compound  space group  method  density-of-states mass of conduction electrons [mₑ]  effective DOS N_c (T = 300 K) [cm^-3]  energy difference from the first conduction band to the next with the same spin [eV]  m_h [mₑ]  hole DOS mass m_dh [mₑ]  N_V (300 K) [cm^-3]
MnV2Se4  C2/m, no. 12  r2SCAN  4.0  2e+20  0.03  2.4  3.4  1.6e+20